{"compound": "Ag₂In₂SSe₃", "space_group": "Pm", "method": "LDA", "near-Fermi-level density of states (DOS, window half-width ≈ 0.4 eV) [states/eV per atom]": 0.085}
{"compound": "Ca6PtAg", "space_group": "Amm2", "method": "HSE06", "remark": "without LO-TO splitting", "highest-frequency Γ mode without LO–TO splitting [cm⁻¹]": 187}
{"compound": "CaSr3S4", "space_group": "P4/mmm", "system": "-1.5% biaxial strain in the (100) plane", "method": "CHGNet 0.3.0 (machine-learned potential)", "E_strained − E_unstrained [meV/atom]": 2.331, "avg. in-plane stress (+ = tension) [GPa]": -0.934}
{"compound": "OTe₅Zn₆", "space_group": "Pm", "method": "SevenNet-0 (machine-learned potential)", "mean atomic volume [A^3/atom]": 27}
{"compound": "AsO₆SnV", "space_group": "P312", "method": "PET-OMat-S (machine-learned potential)", "remark": "not the ground state", "elastic constant C44 [GPa]": 96.33, "Voigt-Reuss-Hill Poisson ratio ν_VRH": 0.319, "longitudinal wave velocity of the polycrystalline aggregate [km s⁻¹]": 6.723, "shear sound speed (polycrystalline) [km s⁻¹]": 3.467, "ΘD (elastic) [K]": 520.9}
{"compound": "AuMgSc₂", "space_group": "P4/mmm", "method": "MACE-MPA-0 (machine-learned potential)", "remark": "without LO-TO splitting", "highest-frequency Γ mode without LO–TO splitting [cm⁻¹]": 237}
{"compound": "ScSnTe", "space_group": "P4/nmm", "method": "r2SCAN", "mean atomic volume [A^3/atom]": 25}
{"compound": "AuMgPtTi", "space_group": "F4̄3m", "method": "r2SCAN", "mean atomic volume [A^3/atom]": 16}
{"compound": "GePt", "space_group": "P4/nmm", "method": "r2SCAN", "c-axis resistivity–mean free path product [10⁻¹⁶ Ω m²]": 22.39}
{"compound": "Ni₂SbSn", "space_group": "P6̄m2", "system": "(0001) biaxial strain, ε = -1.2%", "method": "r2SCAN", "phonon contribution to the basal-plane electrical resistivity at 300 K [uOhm cm]": 7.326, "phonon resistivity ρph parallel to c at T = 300 K [uOhm cm]": 14.80, "electron-phonon coupling constant λ": 0.295, "electron mean free path at 300 K [nm]": 12.37}
{"compound": "OPb₂SnSr", "space_group": "P4/mmm", "method": "PBEsol", "mean atomic volume [A^3/atom]": 25}
{"compound": "S₂Se₄Zr₃", "space_group": "R3", "system": "under uniaxial strain of -2% in the [0001] direction", "method": "rVV10", "E_strained − E_unstrained [meV/atom]": 1.405, "uniaxial stress σ (positive in tension) [GPa]": -0.934}